| Crystal | Symmetry | Method | Magnetization M [μB per atom] |
|---|---|---|---|
| zinc uranate | P2_1/c | r²SCAN | 0.00 |